Compound  Symmetry  Method  Result
Pd2CuBi  Fm-3m  r2SCAN  Bi 6p PDOS per atom integrated over occupied states 3.3; band center ε_6p − E_F of occupied Bi states -4.19 eV
CeRhAl4Si2  P4/mmm  r2SCAN  Ce 5d PDOS per atom integrated over occupied states 2.2; band center ε_5d − E_F of occupied Ce states -3.24 eV; Ce 4f PDOS per atom integrated over occupied states 1.3; band center ε_4f − E_F of occupied Ce states -0.46 eV; Rh 4d PDOS per atom integrated over occupied states 8.5; band center ε_4d − E_F of occupied Rh states -3.48 eV
Ba2AgZn2Al  Ibam  r2SCAN  Al 3p PDOS per atom integrated over occupied states 3.2; band center ε_3p − E_F of occupied Al states -2.31 eV
C13H13Cl4N2OSb  P-1, No. 2  r2SCAN+rVV10  Cl 3p PDOS per atom integrated over occupied states 5.5; VBM-referenced center of mass of the occupied Cl 3p partial DOS -1.97 eV
K2ZnSbH  P21/m, No. 11  r2SCAN+rVV10  K 3p PDOS per atom integrated over occupied states 6.0; VBM-referenced center of mass of the occupied K 3p partial DOS -14.29 eV; Zn 3d PDOS per atom integrated over occupied states 10; VBM-referenced center of mass of the occupied Zn 3d partial DOS -6.77 eV; Sb 5s PDOS per atom integrated over occupied states 1.8; VBM-referenced center of mass of the occupied Sb 5s partial DOS -8.05 eV
Sc6Mg7  R-3m  r2SCAN  Sc 3d PDOS per atom integrated over occupied states 1.9; band center ε_3d − E_F of occupied Sc states -0.79 eV
ScNbW4  F-43m  r2SCAN  Sc 3d PDOS per atom integrated over occupied states 1.8; band center ε_3d − E_F of occupied Sc states -1.67 eV; Nb 4d PDOS per atom integrated over occupied states 4.2; band center ε_4d − E_F of occupied Nb states -1.76 eV; W 5d PDOS per atom integrated over occupied states 5.0; band center ε_5d − E_F of occupied W states -2.47 eV
TlAg2MoCl6  R-3, No. 148  r2SCAN+U+rVV10  Tl 6s PDOS per atom integrated over occupied states 2.0; VBM-referenced center of mass of the occupied Tl 6s partial DOS -3.64 eV; Tl 6p PDOS per atom integrated over occupied states 0.7; Ag 4d PDOS per atom integrated over occupied states 9.9; VBM-referenced center of mass of the occupied Ag 4d partial DOS -1.70 eV; Mo 4d PDOS per atom integrated over occupied states 4.5